Computed values

We ran r²SCAN+rVV10 on a short-circuited SrRuO3/PbTiO3/SrRuO3 (001) capacitor with a tetragonal P4mm film and RuO2-terminated electrodes (17 cation layers, PbO-terminated, -3% biaxial strain, cubic perovskite SrRuO3 strained to match the film, abrupt interfaces, single domain) (remark: not checked against measurements; sensitive to spin; carriers spilled into the film in r2SCAN+rVV10, so barriers and fields reflect a pinned band edge, not the interface) and found that its electric displacement field in the film's middle is 102.5 μC/cm².